Task: estimate the r2SCAN result for RbLiHfO3 [Cmcm].
Answer: Li–O nearest-neighbor distance 1.86 angstrom, Hf–O nearest-neighbor distance 2.11 angstrom and Rb–O nearest-neighbor distance 2.88 angstrom

Task: estimate the r2SCAN result for antiperovskite manganese copper nitride.
Answer: intensity reflection coefficient at 450 nm 39 %, intensity reflection coefficient at 550 nm 48 %, intensity reflection coefficient at 633 nm 47 % and intensity reflection coefficient at 650 nm 47 %

Task: estimate the r2SCAN result for Ag2TiF8 [P-3m1].
Answer: magnetic moment per atom 0.0 μB/atom

Q: What does r2SCAN+rVV10 give for K2MnZr2S6 [C2/m]?
A: The m_e* is 1.10 m_e.

Task: estimate the r2SCAN result for Mg2Pt3Al9 [Cmcm].
Answer: plasma energy ħω_p 3.20 eV, Fermi velocity v_F (rms) 6.17 ×10⁵ m/s, resistivity–mean free path product (ρλ) 32.5 ×10⁻¹⁶ Ω m², minimum plasma frequency 2.44 eV, largest principal plasma frequency 3.55 eV and product of bulk resistivity and mean free path (ρ_0λ) along the optimal axis 25.2 ×10⁻¹⁶ Ω m²

Q: What does r2SCAN give for RhGa3 [P42/mnm]?
A: The electric field gradient V_zz at Rh is -1.41 ×10²¹ V/m² and the (V_xx − V_yy)/V_zz at the Rh site is 0.64.

Task: estimate the r2SCAN result for AlAs3O9 [Cc].
Answer: hole effective mass at 10° from the normal to the bc plane 2.4 m_e and hole effective mass at 10° from the c axis 44 m_e

Task: estimate the r2SCAN+rVV10 result for Ag2MgAlTe4 [I-4].
Answer: ΔH_f -0.4 eV atom⁻¹

Q: What does r2SCAN give for SrAgF4 [I4_1/a]?
A: The E above hull is 85 meV/atom, the cohesive energy is 4.08 eV atom⁻¹ and the mass density is 5.04 g/cm^3.

Task: estimate the r2SCAN+rVV10 result for Mg4Bi3 [I-43d].
Answer: absorptive part of the interband relative permittivity at 3 eV 22 and absorptive part of the interband relative permittivity at 5 eV 5.6

Task: estimate the r2SCAN result for WNiPt14 [P4/mmm].
Answer: magnetic moment per atom 0.0 μB/atom

Task: estimate the r2SCAN+U+rVV10 result for Li3Mn2Br8 [C2/m].
Answer: magnetic moment per atom 0.7 μB/atom